Computed values

## amorphous InGaZnO4 of low density (5.24 g/cm³), O atom (bonded to 1 In, 1 Ga and 1 Zn; 3.42 Å from the defect) at an O vacancy holding one H (charge +1; as H on metal; the missing O was bonded to 2 Ga and 1 Zn; nearest metals Ga at 1.8 Å, Ga at 1.9 Å, Zn at 2.6 Å, Zn at 3.0 Å and Zn at 3.2 Å)
HSE06 on r²SCAN geometries results
remark: such values missed their lab check; a learned potential made the glass
quadrupole coupling C_Q of ¹⁷O: 5.54 MHz

## electron-attachment-induced dissociation of gaseous GeO into Ge⁻ and a neutral oxygen atom
ωB97M-V//ωB97X-D3(BJ) results
remark: not checked against measurements
thermochemical threshold energy at 0 K: 5.47 eV

## gas-phase reaction Mo(CO)5 + Si(OH)(NH2)3 → MoH(OSi(NH2)3)(CO)5, second reactant: a molecular model of a silanol on nitride; surface modeled: silicon nitride
ωB97M-V//ωB97X-D3(BJ) results
remark: not checked against measurements; the pair has a much lower bound form, so the molecule may stay on the site instead; the product's new H bridges the metal and a ligand's carbon
reaction enthalpy at 298 K: 18.7 kJ/mol
Gibbs energy of reaction at 100 °C and 1 bar: 85.7 kJ/mol
Gibbs energy of reaction at 200 °C and 1 bar: 104.6 kJ/mol
Gibbs energy of reaction at 300 °C and 1 bar: 123.6 kJ/mol
Gibbs energy of reaction at 400 °C and 1 bar: 142.5 kJ/mol

## the reaction C2* → 2 C* on Al-terminated γ-TiAl(110)
optB88-vdW//rev-vdW-DF2 results
remark: the same calculation in rev-vdW-DF2 missed its lab check; the saddle has no imaginary mode on a rigid slab; the surface itself rearranges; the barrier may be too low, as DFT didn't follow the whole path
activation barrier from the adsorbed reactant: 0.87 eV

## Mo/N-terminated β-Mo2N(001) with adsorbed Mo(HBr)(NH)Br
rev-vdW-DF2 results
remark: the program warned about an electronic state
shortest bond from adsorbate Mo to surface Mo: 2.62 Å
shortest bond from adsorbate Br to surface Mo: 2.65 Å
shortest bond from adsorbate N to surface Mo: 2.02 Å
longest Mo-Br bond length within the adsorbate: 2.81 Å
Br-H bond length within the adsorbate: 1.44 Å
Mo-N bond length within the adsorbate: 1.88 Å

## amorphous Si44O66 (SiOₓ, x = 1.5), reaction Si-Si + HF → Si-F + H-Si of one molecule with one Si-Si bond, mean of representative bonds, n = 3
rev-vdW-DF2 on r²SCAN+rVV10 geometries results
remark: barely checked against measurements; the glass is a bond-switching model; probably about 0.2 eV too low, to judge by coupled cluster on molecules; at some sites a higher saddle may lie on the way
transition-state energy (relative to the free gas and the empty glass): 1.21 eV
activation barrier (from the molecule's lowest state beside the bond): 1.19 eV

## dissociation of adsorbed (CH3)3CNH into adsorbed (CH3)3CN and H on Mo(321)
RPBE//rev-vdW-DF2 results
activation barrier from the adsorbed reactant: 1.28 eV

## two-atom system of uncharged Ni and Br in free space, lowest-energy electronic state found
scalar-relativistic r²SCAN results
energy of the next electron configuration found above the lowest (0.35 Å apart): 0.97 eV
energy of the next electron configuration found above the lowest (0.4 Å apart): 0.52 eV
energy of the next electron configuration found above the lowest (0.5 Å apart): 0.63 eV
energy of the next electron configuration found above the lowest (1 Å apart): 0.99 eV
energy of the next electron configuration found above the lowest (1.1 Å apart): 0.22 eV
energy of the next electron configuration found above the lowest (1.2 Å apart): 0.97 eV

## C2H6 on the Si/Ti-terminated C54 TiSi2(131) surface (a < b < c setting)
optB88-vdW//rev-vdW-DF2 results
remark: the same calculation in rev-vdW-DF2 missed its lab check
adsorption energy (negative if bound): -0.61 eV
formation energy (against CH4(g) and H2(g)): 0.10 eV

## AlN, Os(Al), charge +1, atom: Al with 4 N at 1.88 to 1.99 Å, 4.7 Å from the defect
DFT (r2SCAN) results
Bader charge of Al (ground state): 2.40 e
change in the Bader charge of Al (from the perfect crystal): 0.00 e

## hexagonal HfCo3B2 in P6/mmm, hexagonal, r2SCAN-relaxed structure
LAK + Boltzmann transport with a constant mean free path results
remark: not checked against measurements; the lattice has imaginary phonons at 295 K in one or more functionals
transverse orbital magnetoresistance Δρ/ρ (averaged over three axes, with field times mean free path at 100 T nm): 2.1 %
transverse orbital magnetoresistance Δρ/ρ (averaged over three axes, with field times mean free path at 1000 T nm): 42 %
longitudinal orbital magnetoresistance Δρ/ρ (averaged over three axes, with field times mean free path at 100 T nm): 1.2 %
longitudinal orbital magnetoresistance Δρ/ρ (averaged over three axes, with field times mean free path at 1000 T nm): 20 %

## tetragonal GeO2, Cu(Ge), ground-state configuration in each charge state
DD-r²SCAN results
remark: not checked against measurements
relaxation volume (charge -2, Fermi level at the valence band top): 7.5 Å³
relaxation volume (charge -2, Fermi level at the conduction band bottom): -9.2 Å³

## Mo(CO)6 adsorbed on bare Si(100), with buckled dimers (p(2×2)), coverage 0.85 per nm², intact
r²SCAN+rVV10 results
remark: this method missed its lab check; at best metastable, as a reacted form is lower in r2SCAN+rVV10
adsorption energy (negative if bound): -0.68 eV

## wurtzite AlN with Be on 8.33% of the cation sites and O on 8.33% of the anion sites, zero stress, single Al44Be4N44O4 SQS, homogeneous polarization switching via the nonpolar h-BN-like phase
DFT (PBEsol) results
remark: the same calculation in r2SCAN+rVV10 missed its lab check; real films switch at far lower fields
intrinsic coercive field from the path's steepest slope (forward): 26.4 MV/cm
intrinsic coercive field from the path's steepest slope (backward): 25.8 MV/cm

## amorphous InZnO_x (In/Zn = 2/1), In atom (bonded to 6 O at 2.15 to 2.27 Å), pristine, quenched model 2
r²SCAN with semicore states results
remark: such values missed their lab check, which had only other elements; a learned potential made the glass
quadrupole coupling C_Q of ¹¹⁵In: 97 MHz

## two-atom system of uncharged Na and Kr in free space, lowest-energy electronic solution found, head-on encounter, energy as E_CM
scalar-relativistic r²SCAN results
remark: not checked against measurements
distance of closest approach (at 1 eV): 2.257 Å
distance of closest approach (at 3 eV): 1.940 Å
distance of closest approach (at 10 eV): 1.602 Å
distance of closest approach (at 30 eV): 1.278 Å
distance of closest approach (at 100 eV): 0.929 Å
distance of closest approach (at 300 eV): 0.693 Å

## gaseous Ni(CO)2(PH3), name: dicarbonyl(phosphine)nickel
binary-encounter-Bethe (BEB) theory on Hartree-Fock orbitals with an ωB97M-V threshold results
remark: not checked against measurements; its ionization threshold is unsure; Hartree-Fock's electronic state may differ from DFT's
total electron-impact ionization cross section at 8 eV: 0.0386 Å²
total electron-impact ionization cross section at 10 eV: 0.229 Å²
total electron-impact ionization cross section at 12 eV: 0.541 Å²
total electron-impact ionization cross section at 15 eV: 1.20 Å²
total electron-impact ionization cross section at 20 eV: 3.24 Å²
total electron-impact ionization cross section at 30 eV: 7.05 Å²

## polar Pca2₁ Hf0.5Zr0.5O2 containing Be on 3.12% of cation sites together with compensating O-site vacancies on 1.56% of O sites, single-domain (001) epitaxial film at +2% in-plane biaxial strain, single Zr16Hf15BeO63 SQS, 1 ∥ long axis, 3 ∥ polarization defined relative to the fluorite phase
DFT (PBEsol) results
remark: not checked against measurements
elastic constant C44: 76 GPa
elastic constant C55: 60 GPa
elastic constant C66: 91 GPa

## non-crystalline Hf2Si2O5N2, reaction Hf-N + H2O → Hf-OH + H-N of one molecule with one Hf-N bond, lowest obtained in a survey of bonds of the same type
r²SCAN on r²SCAN+rVV10 geometries results
remark: barely checked against measurements; a learned potential made the glass; probably about 0.2 eV too low, to judge by coupled cluster on molecules; the search is unsure in glasses with a metal; the attacked bond doesn't fully break
transition-state energy (relative to the free gas and the empty glass): -0.44 eV

## the gas-phase dissociative ionization e⁻ + InMe2(OCH2CF3) → InMe2⁺ + OCH2CF3 + 2 e⁻
PBE0-D3(BJ)//ωB97X-D3(BJ) results
remark: not checked against measurements
thermochemical threshold energy at 0 K: 9.30 eV

## cubic BN in F-43m, cubic, Ge(B), BTE-RTA, T = 300 K, q = +1, n_def = 1e20 cm⁻³, carrier-phonon scattering not included
PBEsol (partly with r²SCAN force constants) + T-matrix and Boltzmann transport results
remark: the same calculation in r2SCAN missed its lab check on dopants that give free carriers; the defect's scattering is probably a little low; from a small supercell, whose images affect the defect strongly
phonon frequency (below which 50% of the heat is carried): 12 THz
phonon mean free path (below which 50% of the heat is carried): 82 nm

## fluorine interstitial (F_i) in a-In-Ga-Zn-O with In:Ga:Zn = 3:2:1, site of a twofold-coordinated fluoride anion at charge -1, F–Ga and F–In distances of 1.91 and 2.49 Å respectively, Fermi energy at the conduction band edge, with respect to ½F2
DFT (r2SCAN) results
remark: a learned potential made the glass; not checked against measurements; one site in one model
formation energy (charge -1): -3.28 eV

## gas-phase dissociative ionization e⁻ + PH2(iPr) → PH2 + iPr⁺ + 2 e⁻
ωB97M-V//ωB97X-D3(BJ) results
remark: not checked against measurements
thermochemical threshold energy at 0 K: 10.08 eV

## polar orthorhombic (Pca21) Hf0.5Zr0.5O2 with Ce on 6.25% of the cation sites, uniform cation-plane-crossing switching path through Pbcm (oxygen crosses), (001) film, ε_biax = +1%, one quasirandom Hf15Zr15Ce2O64 cell
DFT (LDA) results
remark: not checked against measurements
switching barrier: 146.2 meV per formula unit
energy of the reversed state relative to the start, with the dopants left in place: 0.0 meV per formula unit
spontaneous polarization (half the charge switched along c): 69.0 μC/cm²

## dissociation of adsorbed CH3N(CH3)CHCHN(CH3)CH3 into adsorbed CH3N(CH3)CHCN(CH3)CH3 and H on Co(0001)
rev-vdW-DF2 results
C-H distance in the transition state (breaking bond): 1.60 Å
magnitude of the transition state's imaginary frequency (rigid slab): 881 cm-1
net Bader charge on the adsorbate in the transition state: -0.46 e
zero-point correction to the forward barrier: -0.14 eV

## the gas-phase dissociative electron attachment e⁻ + Zr(NH2)3 → Zr(NH2)2 + NH2⁻
PBE0-D3(BJ)//ωB97X-D3(BJ) results
remark: not checked against measurements; a ground state's spin is unsure
thermochemical threshold energy at 0 K: 3.90 eV

## reaction RhCl(PF3)2(g) + 1/3 Al(CH3)3(g) → Rh(s) + 1/3 AlCl3(g) + 2 PF3(g) + 1/2 C2H6(g)
CCSD(T) with measured sublimation enthalpies results
reaction enthalpy at 298 K: -1.60 eV

## the aqueous cleavage of the Si-F bond of SiH(SiH3)2-F (a cluster model of silicon after a halogen's etch) by water, 3 further explicit waters, in pure water, associative path
DLPNO-CCSD(T)/CBS//B3LYP-D4 plus ωB97M-V/SMD solvation results
remark: this method missed its lab check
Gibbs energy barrier at 25 °C (largest rise from the reactants or any minimum reached first): 86.7 kJ/mol
log10 of the Eyring rate per bond in s⁻¹ (25 °C, in pure water): -2.4

## gas-phase reaction Ca(OiPr)2 → Ca(OH)(OiPr) + propene
ωB97M(2)//PBE0-D3(BJ) results
remark: not checked against measurements
activation enthalpy at 298 K (one step): 269.6 kJ/mol

## dissociative ionization of gas-phase HfH4 by electron impact to give HfH3⁺ + H + 2e⁻
PBE0-D3(BJ)//ωB97X-D3(BJ) results
remark: not checked against measurements
thermochemical threshold energy at 0 K: 10.58 eV

## aqueous deprotonation reaction [Ru(C2O4)(H2O)4]⁺ → [Ru(C2O4)(OH)(H2O)3] + H⁺, ligand, in any protonation state: oxalate
PBE0-D3(BJ)/SMD//B3LYP-D4 with 12 explicit outer waters results
remark: the same calculation in ωB97M-V/SMD missed its lab check; the method's mean absolute error on like measurements is 2.2 log units
pKa at 25 °C: 3.9

## the third transition state in the aqueous cleavage of the Si-Si bond of SiF3-SiH3 (a cluster model of silicon) by F⁻, 3 further explicit waters, etchant at 1 mol/L, associative path; at this point: Si-Si breaks and 2 H transfers
B3LYP-D4/C-PCM results
Si-Si distance (bond to the leaving group): 3.440 Å
magnitude of the imaginary frequency: 73 cm-1